Calculated properties

CaMgPd (space group Pnma) by r2SCAN => bulk modulus 55 GPa